DFT results

(0 1 0)-oriented Cd₄TeS₃ surface (space group Pmn2₁)
functional: r²SCAN+rVV10
ionization potential: 5.8 eV

bismuth copper sulfide BiCu₃S₄ (space group Pmn2₁)
functional: r²SCAN
net moment: 0.0 μB per atom

MnAl4 (space group I4/m), (231) surface
functional: r²SCAN
work function: 4.1 eV

WFe2 (space group I4/mmm)
functional: r²SCAN
shear modulus: 100 GPa
Young's modulus: 262 GPa

(0 0 1)-oriented intermetallic CsGa₂ surface (space group P2₁/m)
functional: r²SCAN+rVV10
work function: 1.8 eV

CaP (space group P-62m)
functional: r²SCAN
density: 2.45 g/cm³
energy above competing phases: -35 meV/atom
cohesive energy: 4.02 eV/atom

Li₅AsSe₄Cl₂ (space group Amm2)
functional: r²SCAN+rVV10
volume: 21 Å³ per atom

intermetallic Ag₃Au₃In (space group P6₃/m)
functional: r²SCAN
net moment: 0.0 μB per atom

Mg3SeS2 (space group Cc)
functional: HSE
calculated least direct gap: 4.08 eV

yttrium manganese silicide YMn₂Si₂ (space group I4/mmm)
functional: r²SCAN
net moment: 0.0 μB per atom

sodium scandium sulfide NaScS₂ (space group R-3m)
functional: the relaxation of a second structure type (r²SCAN)
calculated change of the functional's gap to the chalcopyrite form: 1.28 eV
change of volume to the chalcopyrite form: 32.5 %

SrMo₂TeO₉ (space group P2₁)
functional: HSE
calculated least direct gap: 4.10 eV
calculated band gap with spin-orbit coupling: 4.02 eV

gamma′-Fe₄N
functional: the calculation of magnetocrystalline anisotropy (cubic symmetry alone, to second order)
self-consistent anisotropy constant K in r2SCAN: 0.00 MJ/m³
self-consistent anisotropy energy per magnetic atom in r2SCAN: 0.000 meV
self-consistent anisotropy field in r2SCAN: 0.0 T
self-consistent bound on the energy product in r2SCAN: 0 kJ/m³
self-consistent magnetic hardness κ in r2SCAN: 0.00

SrGd2O4 (space group Pnma)
functional: HSE
energy of formation: -3.3 eV per atom

cobalt palladium nitride Co₃PdN (space group Pm-3m), (1 0 0)-oriented surface
functional: r²SCAN
surface energy: 2.0 J/m²

Ag₃Ni₃TeO₈ (space group C2/m)
functional: r²SCAN
energy of formation: -0.9 eV per atom

SrAlIO6 (space group P-31c), (11-24) surface
functional: r²SCAN
surface energy: 1.1 J/m²

nickel vanadium oxide NiVO₄ (space group C2/m)
functional: HSE
net moment: 0.2 μB per atom

intermetallic ReRh₂Pt₂ (space group I4/mmm)
functional: the RPA on formation and cohesion (on r²SCAN's orbitals)
formation energy by the RPA: -0.10 eV per atom
cohesive energy by the RPA: 6.17 eV per atom

actinium arsenide AcAs (space group Fm-3m)
functional: r²SCAN
energy of formation: -1.8 eV per atom

gadolinium gold telluride GdAuTe₂ (space group P3m1)
functional: r²SCAN
largest atomic moment: 7.02 μB
magnetisation: 0.00 T
lead of parallel spins over the best other order: -3 meV per magnetic atom

(2 1 1)-oriented intermetallic La₁₂Ni₆Pb surface (space group Im-3), spin-restricted
functional: r²SCAN
work function: 2.7 eV

Cu₃SiO₄ (space group C2)
functional: r²SCANh
calculated band gap: 0.8 eV

elpasolite Cs2LiLaBr6 (space group Fm-3m)
functional: HSE
calculated band gap: 5.3 eV

calcium iron oxide Ca₄Fe₉O₁₇ (space group C2)
functional: r²SCAN
volume: 12 Å³ per atom

barium manganese germanide BaMn₂Ge₂ (space group I4/mmm)
functional: r²SCAN
bulk modulus: 57 GPa

MoO(PO₄) (space group Cc)
functional: r²SCAN+U
bulk modulus: 65 GPa

Na3As-type Li₃P
functional: diffusion Monte Carlo on cohesion (with LDA's fixed nodes)
cohesive energy by diffusion Monte Carlo: 2.84 eV per atom

delafossite AgInO₂ (space group R-3m)
functional: r²SCAN
energy of formation: -1.2 eV per atom

magnesium aluminum oxide MgAl₁₀O₁₆ (space group R3m)
functional: derived from the RPA on the volume (on r²SCAN's orbitals)
density by the RPA: 3.599 g/cm³

rubidium bismuth oxide RbBiO₂ (space group C2/c), (0 1 0)-oriented surface
functional: r²SCAN
surface energy: 0.2 J/m²

Fe (space group I-43m)
functional: r²SCAN
energy of formation: 0.1 eV per atom